Simulation summary

Task: estimate the r2SCAN meta-GGA result for barium magnesium aluminum nitride (BaMg2Al2N4) in Cm, #8.
Answer: shear modulus G 94 GPa and Young modulus 230 GPa

Task: estimate the r2SCAN meta-GGA result for monoclinic Gd2MoO6.
Answer: mass per unit volume 7.06 g/cm³, E_hull (compound itself excluded from the hull) -51 meV atom⁻¹ and cohesion energy 6.56 eV per atom

Task: estimate the r²SCAN+rVV10 result for thallium sulfide (Tl3S2) in Pm, #6.
Answer: magnetization M 0.0 μ_B/atom

Task: estimate the r2SCAN meta-GGA result for the (1 0 0) surface of hafnium titanium carbide (HfTi2C) in Cmmm, #65.
Answer: work function 4.1 eV